Computed values

| Crystal | Space group | System | Functional | Remark | Result |
|---|---|---|---|---|---|
| interstitial O atom in the vicinity of the a-HfO$_{2}$/a-InGa$_{3}$Zn$_{2}$O$_{8}$ interface | - | 6.3 Å into the amorphous InGa3Zn2O8 from interface 1, bonded to 1 Ga + 1 O at charge +1, bonded to 1 Ga + 1 In + 2 Zn at charge -2 | HSE06 | one site in one model; the defect moves or rebonds away from this site; its depth differs with its charge; this method missed its lab check | isotropic O-17 hyperfine coupling of the atom with the most spin (charge state -1) -71.6 MHz |
| alpha-Al$_{2}$O$_{3}$ | #167 | complex of O-site F and O-site Cl, charge +1, spin 1/2, about C1 symmetry, nucleus: O with 4 Al at 1.77 to 2.20 Å, 2.2 Å from the atom with the most spin | r2SCAN on HSE06 geometries | this charge is never the stable one; in a test radical the isotropic part was over 25% off the all-electron value | isotropic ¹⁷O hyperfine coupling a -140 MHz; axial ¹⁷O hyperfine coupling b (A∥ = a + 2b) -13.7 MHz |
| wurtzite GaN | #186 | complex of N-site P and Ga-site B, charge +1, spin 1/2, about Cs symmetry, nucleus: B with 3 N at 1.57 to 1.58 Å and 1 P at 2.15 Å, part of the defect, 2.15 Å from the atom with the most spin | r2SCAN on HSE06 geometries | this charge is never the stable one; in a test radical the isotropic part was over 25% off the all-electron value | isotropic ¹¹B hyperfine coupling a -20.0 MHz; axial ¹¹B hyperfine coupling b (A∥ = a + 2b) 3.49 MHz |
| Pca2₁ ZrO$_{2}$:C (3.12% anion-site substitution, 3.12% of O sites vacant for charge compensation) | - | stress-free, Zr32C2O60 cell | r2SCAN+rVV10 | - | mean static permittivity (at fixed strain) 27.0; static permittivity along the long axis a (at fixed strain) 22.3; static permittivity along b (at fixed strain) 27.9; static permittivity along the polar axis c (at fixed strain) 30.7 |